Simulation summary

| Formula | Space group | Theory | Result |
|---|---|---|---|
| Ba3Br2Cl4 | Amm2 | PBEsol | energy of formation -2.53 eV/atom |
| Ba2CuAgCd2S5 | Cm | HSE06 | calculated band gap 2.05 eV |